Formula, Case, Functional, Remark, Result
amorphous indium zinc oxide with an atomic In:Zn ratio of 1:1, "O atom (bonded to 4 In; 3.49 Å from the defect) at interstitial H (charge -1; as H on metal; nearest metals In at 1.8 Å, Zn at 2.3 Å, Zn at 2.6 Å, Zn at 2.7 Å and In at 3.2 Å)", DFT (r2SCAN), "not checked against measurements; a learned potential made the glass; usually not the lowest form at this charge; without the cell's charged background, about 0.2 eV higher per unit of positive charge; with the core hole its sign may differ", "initial-state O 1s core-level binding energy shift relative to the O average in the defect-free film -0.04 eV; O 1s binding energy shift in the initial-state approximation, relative to the same atom without the defect -0.09 eV"
BeO(g) + e⁻ → Be(g) + O⁻(g), -, r2SCAN-D4//ωB97X-D3(BJ), not checked against measurements, 0 K thermochemical threshold energy 3.23 eV
gas-phase reaction Ni(dmap)2 + H → Ni(CH3N(CH2)CH2CH(CH3)O)(dmap) + H2, dmap: 1-dimethylamino-2-propoxide, ωB97X-D3(BJ), -, C–H interatomic distance for the bond that reacts in the first reactant 1.10 Å; Mayer's bond order for the reacting carbon-hydrogen bond in the first-listed reactant 0.96; first reactant's Hirshfeld charge on nickel 0.17 e; Hirshfeld atomic charge of the carbon at the reaction centre in the first reactant -0.05 e
*Al(N(CH3)2)3 + *TiBr4 → *Al(N(CH3)2)3Br + *TiBr3 step over the Al-terminated γ-TiAl (110) facet, -, harmonic transition-state theory on r2SCAN+rVV10//rev-vdW-DF2, the same calculation in rev-vdW-DF2 missed its lab check on barriers; the energy of spin polarization is rev-vdW-DF2's; the program warned about an electronic state; the slab's lower magnetic state isn't used, "log10 of the forward rate coefficient in s⁻¹ per surface site at 200 °C, for unit coverages of the reactants 1.8; log10 of the forward rate coefficient in s⁻¹ per surface site at 300 °C, for unit coverages of the reactants 3.8; log10 of the forward rate coefficient in s⁻¹ per surface site at 400 °C, for unit coverages of the reactants 5.2; log10 of the reverse rate constant in s⁻¹ at 300 °C, per site at unit coverages 7.4"
gas-phase reaction WO2Br2 → WOBr2 + O, -, a collision-limit estimate on ωB97M(2)//PBE0-D3(BJ), not checked against measurements; a ground state's spin is unsure, "log10(k∞,max/s⁻¹) at 200 °C -57.9; log10(k∞,max/s⁻¹) at 300 °C -44.6; log10(k∞,max/s⁻¹) at 400 °C -35.3"
(CH3)3CNH2* → CH3C(CH2)(CH3)NH2* + H* on Ir(111), -, RPBE//rev-vdW-DF2, -, energy barrier for the surface reaction from the adsorbed initial state 0.90 eV; energy of the activated complex relative to the reactant in the gas phase 0.47 eV
a-SiC:H with 42 at.% H (modeled as Si40C44H60), "reaction Si-H + NH3 → Si-NH2 + H2 of one molecule with one Si-H bond, minimum over the sampled bonds of this type", PBE0-D3(BJ) on r2SCAN+rVV10 geometries, the same calculation in r2SCAN+rVV10 missed its lab check on reaction energies; the glass is a bond-switching model, "ΔEr (free gas + empty glass → reacted glass + free gaseous byproduct, < 0 if favorable) -0.39 eV"
rutile-based superlattice of TiO2 and HfO2 layered parallel to the (100) plane, "2 and 1 cation planes in turn, stress-free, space group Pnn2, the ideal rutile cell's axes", DFT (LDA), "the same calculation in r2SCAN+rVV10 missed its lab check; the rutile cell can't hold a distortion that may lower it; the cell is polar, so this may be a frozen ferroelectric's response; undoped rutile TiO2 comes out much too soft", soft TO mode frequency for E ∥ a 175 cm⁻¹; polar soft-mode frequency ωSM along b 155 cm⁻¹; soft-mode wavenumber along c 102 cm⁻¹; soft-mode fraction of the ionic dielectric constant along a 0.57; ratio of the soft-mode dielectric strength to the ionic permittivity along b 0.26; soft-mode fraction of the ionic dielectric constant along c 0.29